First-principles data

DFT-PBEsol gives neutral Nb_{Ir} in Nb-Ir compound Nb8Ir in Fmmm, no. 69 (Nb-rich environment, 36 atoms per supercell) a defect formation energy of -0.2 eV.